Calculations on rhombohedral LaYAl2O6 [R32, no. 155] with r2SCAN0 yield a computed band gap E_g of 7.44 eV.

With LAK, we obtain for trigonal GaSiO3 [P-31m, no. 162] (remark: doubtful: the cell may not be fully relaxed) a directional harmonic mean hole mass ⟨1/m_h*⟩⁻¹ of 0.618 mₑ.

With r2SCAN+rVV10, we obtain for monoclinic Ni4AgPdSn8 [C2/m, no. 12] ((001) plane strained biaxially by -1%) a DOS within ~0.4 eV of E_F of 0.321 states/eV per atom, a strain energy of 2.176 meV/atom and an average in-plane stress (tensile positive) of -1.855 GPa.

With PBEsol, we obtain for hexagonal SrCoSb [P63/mmc, no. 194] (at the lattice parameters of SrPdSb) an average nearest-neighbor distance of 2.882 angstrom and an average Co-site bond length (3 nearest neighbors) of 2.603 angstrom.

With LAK, we obtain for MnFe2Sn3 [Cmmm] (remark: doubtful: it includes the strain energy of another functional's geometry) a heat of formation of 0.18 eV atom⁻¹.

Calculations on monoclinic C28H16S2 [P21/c, no. 14] with HISS yield a computed lowest direct bandgap of 3.081 eV.

With PET-OMat-S (machine-learned potential), we obtain for tetragonal LaCoIn5 [P4/mmm, no. 123] (+1.5% [100]/[001] shear strain) a strain energy of 0.556 meV/atom and a stress in shear of 0.496 GPa.

Calculations on cubic AuPF6 [F-43m, no. 216] with LDA yield a computed lowest direct bandgap of 1.540 eV.